Simulation summary

crystal	space group	case	functional	remark	result
second transition state in the aqueous cleavage of the Si-Si bond of SiF3-SiF3 (a cluster model of silicon) by OH⁻	-	3 further explicit waters, etchant at 1 mol/L, associative path; at this point: Si-Si breaks	ωB97M-V/SMD//B3LYP-D4	-	Wiberg bond index of the Si–Si bond to the leaving group 0.18; charge of the central Si in Knizia's intrinsic atomic orbital scheme 2.04 e; partial charge on the leaving silicon from intrinsic atomic orbital analysis 1.04 e
amorphous In-Ga oxide (In:Ga = 1:5)	-	O atom (bonded to 3 Ga; 2.13 Å from the defect) at an O vacancy with two H 4.0 and 5.8 Å away (charge +2; as one H on metal and a hydroxyl; the missing O was bonded to 3 Ga; the metals nearest to the vacant site are Ga at 2.1 Å, Ga at 2.2 Å, Ga at 2.6 Å, Ga at 2.8 Å and Ga at 3.0 Å)	r²SCAN	such values missed their lab check; a learned potential made the glass; includes a lasting rearrangement of the glass	¹⁷O QCC (C_Q) 3.80 MHz; electric field gradient asymmetry parameter 0.83
substitutional fluorine impurity (F_O) in amorphous InGaZnO4	-	at an O site originally bonded to Ga at 1.92 Å, Zn at 1.94 Å, Zn at 1.99 Å, Zn at 2.06 Å	HSE06	a learned potential made the glass; not checked against measurements; one site in one model	Fermi level, counted upwards from the conduction band minimum, at which the ion takes two electrons and parts into a neutral O vacancy and a distant ion (charge +1) 0.67 eV
the aqueous cleavage of the B-O bond of B(OH)2-OSi(OH)3 (a cluster model of borosilicate glass) by HF	-	2 further explicit waters, etchant at 1 mol/L, associative path	ωB97M-V/SMD//B3LYP-D4	this method missed its lab check	ΔE‡_elec(gas) contribution to ΔG‡ (25 °C) -43.2 kJ/mol; continuum solvation correction ΔΔG_solv to the free-energy barrier at 25 °C 35.8 kJ/mol; zero-point energy contribution to the Gibbs free energy of activation at 25 °C 8.5 kJ/mol; thermal enthalpy term ΔH‡_therm of the Gibbs energy of activation at 25 °C -5.3 kJ/mol; −TΔS‡ at 25 °C 61.9 kJ/mol
aqueous conversion of [Hf(C8H4O4)(OH)2(H2O)3] (distorted pentagonal bipyramidal, singlet, ligand bound by 2 carboxyl O) to [Hf(C8H4O4)(OH)2(H2O)2] (octahedral, singlet, ligand bound by 2 carboxyl O)	-	balanced by liquid water; ligand, in any protonation state: phthalate	LC-ωPBE-D3(BJ)/SMD//B3LYP-D4 with no outer waters	not checked against measurements	change in standard Gibbs free energy at 25 °C -19.7 kJ/mol
otherwise H-covered 4H-SiC(0001)	-	reaction H(g) + NH2* → NH* + H2(g) (abstraction by a radical) at a surface Si atom, a neighbouring Si bears H, 0.98 nm² cell	transition-state theory on RPBE//r2SCAN+rVV10	r2SCAN+rVV10 missed its lab check on barriers	base-10 logarithm of the per-site rate (s⁻¹, per free site) of barrier crossing from the gas at 1 Torr and 1100 °C 3.1; base-10 logarithm of the per-site rate (s⁻¹, per free site) of barrier crossing from the gas at 1 Torr and 1350 °C 3.4; base-10 logarithm of the per-site rate (s⁻¹, per free site) of barrier crossing from the gas at 1 Torr and 1600 °C 3.7
amorphous indium-zinc oxide (5:1 In:Zn)	-	O atom (bonded to 4 In at 2.10 to 2.42 Å), defect-free, quenched sample 6	LAK on r2SCAN geometries	such values missed their lab check; a learned potential made the glass	¹⁷O QCC (C_Q) 3.43 MHz
β-Si3N4(10-10) (4.5 NH2/nm², 4.5 NH/nm²) after Cl substitution of 4.5 NH2/nm²	-	reaction NH2(surface) + 1/2 Cl2(g) → Cl(surface) + 1/2 N2(g) + H2(g), 1.32 nm² cell	RPBE//r2SCAN+rVV10	not checked against measurements	mean ΔE_rxn from zero up to this coverage -0.31 eV
pristine W(110) after an uptake of 7.1 F atoms nm⁻²	-	recoil ejection of WF2 from the surface, kick along the outward normal to the group WF2 as a whole with ligands that it shared with its neighbours, which has 10 W-W and 3 F-W bonds to the surface and whose W lies 1.55 Å below the highest atom, 0.85 nm² cell at 0 K, one trajectory after a recoil of 12.25 eV	r2SCAN molecular dynamics	-	F_restoring on WF2 at t = 16.32 fs 5.21 eV/Å; F_restoring on WF2 at t = 33.66 fs 4.73 eV/Å; F_restoring on WF2 at t = 54.76 fs 3.24 eV/Å; F_restoring on WF2 at t = 79.75 fs 3.78 eV/Å; F_restoring on WF2 at t = 108.87 fs 2.04 eV/Å; F_restoring on WF2 at t = 141.99 fs 0.90 eV/Å
otherwise clean GaN(10-10) surface	-	reaction SiH3* → SiH2* + H* (decomposition of an adsorbed fragment; the group's H moves to a surface Ga atom that is three or more bonds from its site, and its Si atom bonds to a surface N atom that is two bonds from its site) at two bonded surface atoms (Ga-H and N-SiH3), 1.32 nm² cell	r2SCAN+rVV10	-	interatomic distance of the newly created H-Ga bond in the reaction product 1.55 Å; interatomic distance of the newly created Si-N bond in the reaction product 1.82 Å
cubic hafnium(III) nitride (HfN)	Fm-3m	vacancy-mediated migration of Ga, on N's site, paired with a vacancy of N	RPBE on r2SCAN geometries	the same calculation in r2SCAN missed its lab check	diffusion activation energy at constant vacancy concentration 3.05 eV
bixbyite indium sesquioxide	Ia-3	P on the O site, charge +2, spin 1/2, about C1 symmetry, nucleus: In with 6 O at 2.10 to 2.26 Å, 3.26 Å from the atom with the most spin	r2SCAN on HSE06 geometries	this charge is never the stable one; the isotropic part lacks core polarization	¹¹⁵In isotropic hyperfine constant 44.8 MHz; b(¹¹⁵In) (A∥ = a + 2b) 3.41 MHz